In2O3 in the amorphous state, reaction In-O + HBr → In-Br + H-O of one molecule with one In-O bond, one scissile bond of 2.24 Å picked for a low-energy TS, attacked In centre bearing 5 O, departing O bearing 4 In at 97°, 101° and 135° to the scissile bond
functional: r²SCAN+rVV10
remark: a learned potential made the glass; other bonds change too; the molecule falls apart with no barrier
zero-point correction to the reaction energy (from the free gas and the empty glass): 0.18 eV